formula  space group  system  method  calculated minimum direct band gap [eV]
Al3 As1 In1 P3(010) surface  Cm  4.0 Å film  HSE06  2.958